First-principles data

MgHg2ZnTe4 (R3m), R3m order with 10% unlike pairs; HSE06 hybrid DFT; relative energy vs. the R3m ordering with 40% heteroatomic pairs -1.647 meV atom⁻¹
C10H16O5 (P1), at 1 GPa; PET-OMAD-S+D3(BJ) (machine-learned potential) (remark: without LO-TO splitting); highest-frequency Γ mode without LO–TO splitting 3241 1/cm
AgGaS2 (R3m, #160); HSE06+BSE; median photon energy of the optical transitions 5.063 eV
Ni2CuIn2 (P-3m1, #164); r2SCAN meta-GGA; atomic volume 15.8 Å³ per atom
Ba2MgN6C6O6 (R-3); DFT (PBEsol) (remark: doubtful); reciprocal of the direction-averaged inverse hole effective mass 4.905 m0
MgCdSn4O6 (Pm); HSE06 hybrid DFT; computed band gap 0.80 eV
C10H24Cu2N4O8 (P-1), at 8 GPa; r2SCAN+D3(BJ)+SOC (remark: not the ground state); magnetization M 0.04 μB/atom
KGaGeO4 (I-4), -2% uniaxial strain along [110]; r2SCAN meta-GGA; strain energy per atom 1.473 meV atom⁻¹; uniaxial tensile stress (negative in compression) -1.285 GPa